[r²SCAN] double perovskite Ca3OsO6: cell volume per atom = 13 A^3/atom